{"formula": "(100) surface of LiF", "case": "ligand transfer F* + BF2Cl → Cl* + BF3, which hands Cl to a top Li atom (originally bonded to 5 F), 1.18 nm² cell", "xc": "RPBE//r2SCAN+rVV10", "remark": "r2SCAN+rVV10 missed its lab check on barriers; a lower path may exist; the product has a lower form; the saddle may be that of another motion", "overall energy barrier, desorption included (largest energy rise from any state to any later state) [eV]": 1.41}